Calculated properties

With DFT-r2SCAN, we obtain for Lu2Cu2Co2AsP3 (#5) an average distance between P and its 5 nearest neighbours of 2.268 Å and an average distance between As and its 5 nearest neighbours of 2.383 Å.